Formula  Space group  Functional  Result
Mg2RhAu4  I4/mmm  optB86b-vdW  cell volume per atom 18.1 A^3/atom
GaHRbSb  P3m1, #156  GGA-PBEsol  formation energy per atom -0.33 eV atom⁻¹